Computed values

ordered Al0.8In0.2P0.4Sb0.6 (Imm2, orthorhombic) was studied in PET-OMat-S (machine-learned potential), where its volume equals 27.2 Å³/atom.
Within HSE06, the C(P) defect in Cr1 P1 Pd5 (P4/mmm, tetragonal) (1 in 4) (remark: doubtful: the cells may be in different spin or electronic states, so their differences needn't come from the stated change) is found to have a density of states within about 0.4 eV of the Fermi level of 0.245 states/eV per atom, a spin polarisation near the Fermi level of 30.40 %, a net spin moment of the cell of 14.46 μB and a largest spin moment on one atom of 3.576 μB.
Within TM, Cr1 Hf1 Mn3 Zr1 (R3m, rhombohedral) (remark: doubtful: it includes the strain energy of another functional's geometry) is found to have an energy of mixing from Zr2CrMn3 and Hf2CrMn3 in the R-3m structure of 1.351 meV/atom.
Within SevenNet-0 (machine-learned potential), Ag3 Sc1 Zn2 (P63/mmc, hexagonal) is found to have a volume of 17.6 Å³/atom.
The v(Cr)^× defect in Al2 Cr1 (Cmcm, orthorhombic) (48-atom cell) was studied in BEEF-vdW, where its density of states within about 0.4 eV of the Fermi level equals 0.480 states/eV per atom, its spin polarisation near the Fermi level equals -4.14 %, its net spin moment of the cell equals 2.465 μB and its largest spin moment on one atom equals 2.043 μB.
The Au(Pd) defect in Ni4 Pd1 V1 (F-43m, cubic) (1 in 4) was studied in PET-OMat-S (machine-learned potential), where its substitution energy equals 0.20 eV.
A sheet of TiSn2S2Se4 (C2/m) (1 layer) was studied in r2SCAN+SOC (remark: doubtful: it includes the strain energy of another functional's geometry), where its energy of formation equals -0.68 eV/atom.
Within HSE06, a (100) slab of ordered Ta0.5Nb0.5C (P4/nmm, tetragonal) (4.7 Å film) is found to have a computed band gap of 0.00 eV.
The Sb(Cu) defect in hexagonal delafossite YCuO2 (1 in 8) was studied in r2SCAN (remark: doubtful), where its substitution energy equals 1.72 eV.
The Ta(Zr) defect in FeB-type ZrGe (1 in 16) was studied in r2SCAN (remark: doubtful: the average over energy may be far from the value at the Fermi level itself, and can even change the other way), where its density of states within about 0.4 eV of the Fermi level equals 0.306 states/eV per atom.
The v(Cs)^× defect in Cl6 Cs2 Li1 Tl1 (Fm-3m, cubic) (30-atom cell) was studied in rMS-RPBEl, where its largest spin moment on one atom equals 0.086 μB.
A (001) slab of trirutile WV2O6 (17.2 Å film) was studied in PBEsol (remark: doubtful: the cells may differ in a second way, such as a distortion that only some of them made, so their differences needn't come from the stated change), where its work function equals 3.95 eV.
F2 Li1 Mn3 S4 (P-3m1, trigonal) was studied in r2SCAN+rVV10, where its lattice constant a equals 3.395 Å and its lattice constant c equals 15.84 Å.
Within r2SCAN+rVV10, the Fe(Ti) defect in ordered Zr0.5Ti0.5Te2 (P2/m, monoclinic) (1 in 4) is found to have a density of states within about 0.4 eV of the Fermi level of 0.391 states/eV per atom, a spin polarisation near the Fermi level of 4.27 %, a net spin moment of the cell of 4.609 μB and a largest spin moment on one atom of 3.567 μB.
Within HSE06+D3, a sheet of As2 O3 (P21, monoclinic) (1 layer) is found to have an electron affinity of 1.78 eV.
The Na(Ca) defect (14-fold site) in Au3 Ca2 In2 Pd1 (P3m1, trigonal) (1 in 8) was studied in HSE06, where its substitution energy equals 1.48 eV.